{"compound": "C at the Σ19 (116)[1-10] symmetric tilt grain boundary in bcc W", "system": "interstitial, 3.23 solute atoms per nm²", "method": "PBEsol with spin–orbit coupling + Landauer transport", "remark": "the same calculation in r2SCAN missed its lab check on pure metals' clean boundaries; the functionals differ widely on the added resistance; may not be converged", "solute-induced increase in specific grain boundary resistance [fΩ m²]": -0.020, "RA product [fΩ m²]": 1.40, "average reflection probability R [%]": 53.2, "Landauer conductance per unit area [×10¹⁵ S/m²]": 0.3797}